First-principles data

Within DFT-PBEsol, Ti3Ta (I4/mmm) is found to have a bulk modulus of 136 GPa.

ordered MgS0.25Se0.75 (P3m1) was studied in DFT-PBEsol, where its bulk modulus equals 50 GPa.

Within DFT-HSE06, NbMn2CuO6 (R3) is found to have a bulk modulus of 125 GPa.

RhRuTi6 (I4/mmm) was studied in DFT-HSE06, where its bulk modulus equals 160 GPa.

BiNaS2 (Cmmm) was studied in PET-MAD-S 1.6+D3(BJ) (machine-learned potential), where its bulk modulus equals 48 GPa.

BaLaTi2S5 (P4/mmm) was studied in DFT-PBEsol, where its bulk modulus equals 80 GPa.

Within GFN1-xTB (tight binding), B4P3Bi (Amm2) is found to have a bulk modulus of 139 GPa.

WPd4 (I4/m) was studied in DFT-PBEsol, where its bulk modulus equals 245 GPa.

Within PET-OMat-S (machine-learned potential), HgGe2SnTe4 (Cmmm) is found to have a bulk modulus of 44 GPa.

Within PET-OMat-S (machine-learned potential), PbGe3C2 (P3m1) is found to have a bulk modulus of 75 GPa.

Na2SnCl4 (Cmmm) was studied in PET-OMat-S (machine-learned potential), where its bulk modulus equals 15 GPa.

TaLaPb2O6 (R-3) was studied in DFT-HSE06, where its bulk modulus equals 96 GPa.

GaAgZr (P6_3/mmc) was studied in DFT-PBEsol, where its bulk modulus equals 122 GPa.

Fe3W2P (P6_3/mmc) was studied in PET-OMat-S (machine-learned potential), where its bulk modulus equals 244 GPa.

Within SevenNet-l3i5 (machine-learned potential), InAg6Cu2 (Immm) is found to have a bulk modulus of 91 GPa.

Sn2InPd9 (P4/mmm) was studied in SevenNet-0 (machine-learned potential), where its bulk modulus equals 146 GPa.